Simulation summary

Q: What does HISS give for Hg7Al (Fm-3m)?
A: The electronic DOS in a window of about ±0.2 eV centered on the Fermi energy is 0.303 states/eV per atom.

Q: What does r²SCAN give for Cr$_3$Re$_4$ (I4/mmm, No. 139) (on the lattice of Cr3Mn4)?
A: The electronic DOS in a window of about ±0.2 eV centered on the Fermi energy is 0.754 states/eV per atom.

Task: estimate the r²SCAN result for YTi$_2$N$_3$ (I4/mmm, No. 139) (+2% biaxial strain in the (001) plane) (remark: doubtful: the average over energy may be far from the value at the Fermi level itself, and can even change the other way).
Answer: electronic DOS in a window of about ±0.2 eV centered on the Fermi energy 0.413 states/eV per atom

Q: What does MS-B86bl give for TaV$_2$C (Cmcm, No. 63)?
A: The electronic DOS in a window of about ±0.2 eV centered on the Fermi energy is 0.404 states/eV per atom.

Q: What does MGGAC give for TaTiNb$_4$Ge$_4$ (P4/m, No. 83)?
A: The electronic DOS in a window of about ±0.2 eV centered on the Fermi energy is 0.500 states/eV per atom.

Q: What does HSE give for TiTaIrNi$_5$ (Pmm2, No. 25) (-1% biaxial strain in the (010) plane)?
A: The electronic DOS in a window of about ±0.2 eV centered on the Fermi energy is 0.218 states/eV per atom, the strain energy per atom is 3.009 meV per atom and the mean in-plane stress σ$_∥$ (positive = tensile) is -4.141 GPa.

Q: What does mBEEF give for LaY$_2$B$_6$ (R$\bar{3}$m, No. 166)?
A: The electronic DOS in a window of about ±0.2 eV centered on the Fermi energy is 0.416 states/eV per atom.

Task: estimate the r²SCAN result for V$_4$GaSi (P4/mmm, No. 123).
Answer: electronic DOS in a window of about ±0.2 eV centered on the Fermi energy 0.710 states/eV per atom

Q: What does optB88-vdW give for Rh3Pt4 (Immm) (+2.4% uniaxial strain along [001])?
A: The electronic DOS in a window of about ±0.2 eV centered on the Fermi energy is 1.830 states/eV per atom.

Q: What does PBEsol+D3(BJ) give for Hg$_2$Sn$_2$S$_3$Te (P4mm, No. 99)?
A: The electronic DOS in a window of about ±0.2 eV centered on the Fermi energy is 0.334 states/eV per atom.

Q: What does r2SCAN+rVV10 give for TaPtTe$_4$ (P2/m, No. 10)?
A: The electronic DOS in a window of about ±0.2 eV centered on the Fermi energy is 0.600 states/eV per atom.

Q: What does TM give for PtNi$_7$ (Cmmm, No. 65)?
A: The electronic DOS in a window of about ±0.2 eV centered on the Fermi energy is 1.363 states/eV per atom, the spin polarisation in the vicinity of the Fermi level is -77.89 % and the max. atomic spin moment m$_s$ is 0.712 Bohr magnetons.

Q: What does GGA-PBEsol give for BaNiBi2 (Cmcm)?
A: The electronic DOS in a window of about ±0.2 eV centered on the Fermi energy is 0.389 states/eV per atom.

Q: What does r2SCAN-L give for CdSnSTe (I$\bar{4}$m2, No. 119)?
A: The electronic DOS in a window of about ±0.2 eV centered on the Fermi energy is 0.180 states/eV per atom.

Q: What does DFT-LDA give for CrB-type TaB?
A: The electronic DOS in a window of about ±0.2 eV centered on the Fermi energy is 0.210 states/eV per atom and the average v$_F$ is 6.643 10⁵ m/s.

Q: What does OFR2 give for Ni4HfSi3 (Cmm2)?
A: The electronic DOS in a window of about ±0.2 eV centered on the Fermi energy is 0.453 states/eV per atom.